Simulation summary

Cs2AgIrO5 (space group Fmm2) by DFT-r2SCAN → enthalpy of formation -0.96 eV atom⁻¹
Na4FeO5 (space group P-1) by r²SCAN+U → enthalpy of formation -1.44 eV atom⁻¹
Co3PtN (space group P3m1) by DFT-r2SCAN → enthalpy of formation 0.14 eV atom⁻¹
BaSnPo2 (space group R-3m) by DFT-PBE → enthalpy of formation -0.81 eV atom⁻¹
Rb2AgNbS4 (space group I-4) by r²SCAN+rVV10 → enthalpy of formation -1.12 eV atom⁻¹
KVOF3 (space group Aea2) by r²SCAN+rVV10 → enthalpy of formation -3.06 eV atom⁻¹
Ac2Co17 (space group R-3m) by DFT-PBE → enthalpy of formation 0.03 eV atom⁻¹
CoTeS8 (space group P1) by DFT-PBE → enthalpy of formation -0.06 eV atom⁻¹
SrFe2P4 (space group I4/mmm) by DFT-PBE → enthalpy of formation -0.66 eV atom⁻¹
CsLa4Sb3SeS (space group R3m) by DFT-HSE06 → enthalpy of formation -1.71 eV atom⁻¹
Cs2NiO3 (space group Cmcm), nonmagnetic calculation by DFT-r2SCAN → enthalpy of formation -1.28 eV atom⁻¹
Pt5RhO8 (space group P-4m2) by DFT-PBEsol → enthalpy of formation -0.54 eV atom⁻¹
NaLa2IrO6 (space group P2_1/c) by DFT-r2SCAN → enthalpy of formation -2.51 eV atom⁻¹
manganese(II) metavanadate (space group C2/m) by PBE+U → enthalpy of formation -2.37 eV atom⁻¹
ZnReN2 (space group P63/mmc) by DFT-r2SCAN → enthalpy of formation 0.09 eV atom⁻¹
Na3Cu8Se8 (space group R-3m) by r²SCAN+rVV10 → enthalpy of formation -0.47 eV atom⁻¹
Cs4BiBr3 (space group C2/m) by HSE06+D3 → enthalpy of formation -1.59 eV atom⁻¹
Li5Co3O8 (space group C2/m) by r²SCAN+U → enthalpy of formation -1.67 eV atom⁻¹
Cs2ZnHfTe4 (space group I-42m) by DFT-PBE → enthalpy of formation -0.81 eV atom⁻¹
Ca5Se4I2 (space group P-3m1) by r²SCAN+rVV10 → enthalpy of formation -2.19 eV atom⁻¹
Mn2CrCl6 (space group C2/m) by r²SCAN+U+rVV10 → enthalpy of formation -1.50 eV atom⁻¹
W2O3I4 (space group C2/m) by HSE06+D3 → enthalpy of formation -0.97 eV atom⁻¹
Sc2CBrCl (space group P3m1) by r²SCAN+rVV10 → enthalpy of formation -1.70 eV atom⁻¹
K2Ni3S4 (space group Fmmm) by r²SCAN+rVV10 → enthalpy of formation -0.86 eV atom⁻¹
GdLuO2Se (space group Cmce) by DFT-r2SCAN → enthalpy of formation -3.29 eV atom⁻¹
TlSrCl3 (space group Pnma) by r²SCAN+rVV10 → enthalpy of formation -2.20 eV atom⁻¹
Ti2MnFeCo4 (space group P4/mmm) by DFT-r2SCAN → enthalpy of formation -0.33 eV atom⁻¹
CsRbTeS2 (space group Pmn2_1) by r²SCAN+rVV10 → enthalpy of formation -0.99 eV atom⁻¹
Pb2AlBr7 (space group P1) by DFT-r2SCAN → enthalpy of formation -1.14 eV atom⁻¹
K2MnAuF8 (space group C2/m) by r²SCAN+U+rVV10 → enthalpy of formation -2.44 eV atom⁻¹
Hf2Co17 (space group R-3m) by DFT-r2SCAN → enthalpy of formation -0.07 eV atom⁻¹
niobium hemicarbide (space group P-3m1) by r²SCAN+rVV10 → enthalpy of formation -0.59 eV atom⁻¹ [observed: Nb2C (β): formation enthalpy = -195 kJ/mol (298.15 K)]